Computed values

formula, symmetry, system, functional, computed band gap [eV], lab value
TiVO4, I-4m2, +2.4% uniaxial strain along [001], hybrid DFT (HSE06), 0.00, -
alpha-quartz germanium(IV) oxide, -, biaxially strained by +3% in the (0001) plane, LAK, 3.86, "unstrained GeO2 (hexagonal, quartz type, P3121): band gap = 6.6 eV"
CoCu8Ni3, Pm-3m, "under biaxial strain of -3.6% in the (110) plane, other dimensions fixed", DFT-PBE, 0.00, -
GeHfO8Zr2, I-4, -, HSE06@PBE, 6.24, -